Simulation summary

NbS (space group P-6m2), wavelength: 633, thickness: 10 | PBEsol | redness a* -5 | yellowness b* -9 | chroma C* 10 | share of sunlight that a flat surface absorbs 43 % | transmittance of daylight through a film 10 nm thick 32 % | width of the hyperbolic range of photon energy 0.00 eV
Ho$_{5}$S$_{7}$ (space group C2/m, No. 12), wavelength: 633, thickness: 10 | PBEsol | redness a* 1 | yellowness b* -9 | chroma C* 9 | share of sunlight that a flat surface absorbs 74 % | transmittance of daylight through a film 10 nm thick 81 % | width of the hyperbolic range of photon energy 0.65 eV